MoSi₂ (I4/mmm, tetragonal), brittle cleavage along a (001) sheet of Hf solutes occupying Mo lattice sites, C11b structure, 2.44 Hf per nm² or 1 per 4 primitive cells of the plane, charge-neutral cell, cleaved between atomic planes 1.33 Å apart, Si-terminated on both sides
functional: r2SCAN meta-GGA
traction (at a rigid opening of 2.2 Å): 4.88 GPa

Si (Fd-3m), cleavage through a sheet of Ge on Si sites in the (111) plane, 3.9 Ge per nm² or 1 per 2 primitive cells of the plane, neutral cell, cut between atomic planes 2.36 Å apart
functional: r2SCAN meta-GGA
traction (at a rigid opening of 2.2 Å): 2.59 GPa

SnO₂ (P4₂/mnm, tetragonal), cleavage along the (100) plane, rutile phase, oxygen termination on both faces, cut through a 0.53 Å interlayer gap
functional: r2SCAN meta-GGA
traction (at a rigid opening of 1.05 Å): 17.9 GPa
traction (at a rigid opening of 1.4 Å): 11.1 GPa
traction (at a rigid opening of 1.9 Å): 5.25 GPa
traction (at a rigid opening of 2.6 Å): 1.95 GPa
traction (at a rigid opening of 3.6 Å): 0.49 GPa